Calculated properties

optB88-vdW//rev-vdW-DF2 predicts that Ti(cyclo[CCHCHCHCHCH])(C6H6) adsorbed on Si/Ti-terminated Ti5Si3(0001) (remark: the same calculation in rev-vdW-DF2 missed its lab check; the program warned about an electronic state) has a formation energy referenced to solid Ti and gas-phase CH₄ and H₂ of 8.90 eV.

r2SCAN+rVV10//rev-vdW-DF2 predicts that NH₂/NiAl(100) (Al-terminated) (remark: the same calculation in rev-vdW-DF2 missed its lab check) has a formation energy w.r.t. NH₃(g) + H₂(g) of -1.90 eV.

RPBE//rev-vdW-DF2 gives CH3O adsorbed on Ru(10-15) precovered with 1.8 (EtCp) per nm² (1.69 nm² cell) (remark: the same calculation in rev-vdW-DF2 missed its lab check on clean surfaces) a ΔE_form with CH₄, H₂O and H₂ gases as the energy reference of 0.86 eV.

r²SCAN gives a vacancy on the Si site near the interface of SiO₂ on the polar faces of 4H-polytype SiC, model 3 (0.6 Å into the 4H-SiC from interface 1, the Si face, (0001), of 4H-SiC against SiO2, at a site bonded to 3 C + 1 O, Fermi level at the VBM of 4H-SiC, against Si) (remark: one site in one model; the defect moves or rebonds away from this site; includes a wider rearrangement of the stack; not checked against measurements) a defect formation energy in charge state 0 of 7.11 eV.

RPBE//rev-vdW-DF2 gives dmap adsorbed on Al-terminated θ-CuAl2(001) precovered with 10.9 O per nm² (1.83 nm² cell, dmap: 1-dimethylamino-2-propoxide) (remark: the same calculation in rev-vdW-DF2 missed its lab check on clean surfaces; the surface itself rearranges; the layer has a lower arrangement that the search missed) a formation energy relative to CH₄(g), H₂O(g), NH₃(g) and H₂(g) of 4.31 eV.

HISS gives interstitial H near the interface of amorphous La2O3 on amorphous HfO2 (0.1 Å into the amorphous La2O3 from interface 1, bonded to 1 O at charge +1, bonded to 1 Hf + 2 La at charge -1, Fermi level at the VBM of amorphous La2O3, against H2 molecules) (remark: one site in one model; the H stays a proton, with its electrons on the stack's own atoms; not checked against measurements) a defect formation energy in charge state 0 of 1.29 eV.

HSE predicts that near-interfacial O_i defect in an a-ZrO₂/a-Al₂O₃ stack (4.4 Å into the amorphous ZrO2 from interface 2, bonded to 2 O + 1 Zr at charge +2, bonded to 3 Zr at charge -2, Fermi level at the VBM of amorphous ZrO2, against O2 molecules) (remark: one site in one model; not checked against measurements) has a defect formation energy in charge state +2 of -0.93 eV, a defect formation energy in charge state +1 of -0.53 eV, a defect formation energy in charge state 0 of 0.83 eV and a defect formation energy in charge state -1 of 2.86 eV.

HSE gives V_O near the interface of orthorhombic HfO₂ with its (100) face on amorphous SiO₂ (1.9 Å into the amorphous SiO2 from interface 1, at a site bonded to 2 Si, Fermi level at the VBM of orthorhombic HfO2, against O2 molecules) (remark: one site in one model; not checked against measurements) a defect formation energy in charge state +1 of 4.37 eV and a defect formation energy in charge state 0 of 4.81 eV.